DFT results

PbCuTe2O7 in Pbcm, orthorhombic was studied in r2SCAN+U, where its mean Bader effective charge QB of Pb equals 1.51 e, its mean Bader effective charge QB of Cu equals 1.26 e, its mean Bader effective charge QB of Te equals 2.88 e and its mean Bader effective charge QB of O equals -1.22 e.
Within r²SCAN, ScSi in Pnma, orthorhombic is found to have a mean Bader effective charge QB of Sc of 1.46 e and a mean Bader effective charge QB of Si of -1.46 e.
FrFeF3 in C2/m, monoclinic was studied in r2SCAN+U, where its mean Bader effective charge QB of Fr equals 0.94 e, its mean Bader effective charge QB of Fe equals 1.57 e and its mean Bader effective charge QB of F equals -0.84 e.
Within r²SCAN, rhombohedral double perovskite Ba2BiTaO6 is found to have a mean Bader effective charge QB of Ba of 1.59 e, a mean Bader effective charge QB of Bi of 1.94 e, a mean Bader effective charge QB of Ta of 2.98 e and a mean Bader effective charge QB of O of -1.35 e.